First-principles data

| Formula | System | Method | Remark | Energy relative to the polar orthorhombic Pca2_1 film [meV per formula unit] |
|---|---|---|---|---|
| antipolar orthorhombic (Pbca) HfO2 | clamped to the polar phase's (011) plane at -3% biaxial strain, in its own lowest orientation | HSE06 on r2SCAN+rVV10 geometries | not checked against measurements | -19.7 |
| t-Hf₀.₅Zr₀.₅O₂:Y (P42/nmc) with 6.25% Y on the cation sublattice and 1.56% charge-compensating V_O on the O sublattice | epitaxial constraint: polar phase (001), biaxial strain -1%, orientation of lowest energy for this phase, 1 SQS, Hf₁₅Zr₁₅Y₂O₆₃ | LDA | the same calculation in r2SCAN+rVV10 missed its lab check | 4.3 |
| monoclinic P21/c ZrO₂ with 3.12% cation-site Mg doping and 1.56% of O sites vacant for charge compensation | epitaxial constraint: polar phase (001), biaxial strain -3%, orientation of lowest energy for this phase, 1 SQS, Zr₃₁MgO₆₃ | LDA | not checked against measurements | -22.7 |
| Ce-doped m-HfO₂ (P21/c), 6.25 cat% Ce | epitaxial constraint: polar phase (001), biaxial strain 0%, orientation of lowest energy for this phase, 1 SQS, Hf₃₀Ce₂O₆₄ | HSE06 on r2SCAN+rVV10 geometries | not checked against measurements | -43.9 |